With DFT (PBEsol), we obtain for VNiCo4S8 [R3m, No. 160] (+3% biaxial strain parallel to (0001), zero out-of-plane strain) a density of states within about 0.4 eV of the Fermi level of 0.519 states/eV per atom, a spin polarisation near the Fermi level of -16.13 %, a largest spin moment on one atom of 1.300 μB, an energy relative to the unstrained cell of 23.65 meV/atom and a mean in-plane stress, positive in tension of 8.294 GPa. Calculations on Nb2SnVS8 [Pmm2] with HSE06+D3(BJ) (remark: doubtful: the cells may be in different spin or electronic states, so their differences needn't come from the stated change) yield a density of states within about 0.4 eV of the Fermi level of 0.130 states/eV per atom and a spin polarisation near the Fermi level of -44.46 %. Calculations on Fe11Si [Cmmm, No. 65] (P = 6 GPa) with DFT (PBEsol) yield a density of states within about 0.4 eV of the Fermi level of 0.885 states/eV per atom, a spin polarisation near the Fermi level of 20.88 % and a largest spin moment on one atom of 2.368 μB. Calculations on Cu2Al9 [P21/c] with HSE06 hybrid DFT yield a density of states within about 0.4 eV of the Fermi level of 0.272 states/eV per atom. Calculations on TiMo2WSe8 [P3m1, No. 156] with rVV10 yield a density of states within about 0.4 eV of the Fermi level of 0.198 states/eV per atom, a shear modulus (Hill average) of 26.70 GPa, a Young's modulus (Hill average) of 67.56 GPa, an elastic constant C11 of 149.6 GPa, an elastic constant C12 of 43.44 GPa and an elastic constant C13 of 13.78 GPa. Calculations on V2NbS2Se4 [P3m1, No. 156] (spins antiparallel between neighbouring (11-20) planes) with rev-vdW-DF2 (remark: doubtful: the average over energy may be far from the value at the Fermi level itself, and can even change the other way) yield a density of states within about 0.4 eV of the Fermi level of 0.774 states/eV per atom. Calculations on CrTa11 [Cmmm, No. 65] (P = 16 GPa) with r2SCAN meta-GGA yield a density of states within about 0.4 eV of the Fermi level of 1.117 states/eV per atom. Calculations on Mo13W2Ta [P4/mmm, No. 123] with DFT (PBEsol) (remark: doubtful) yield a density of states within about 0.4 eV of the Fermi level of 0.583 states/eV per atom.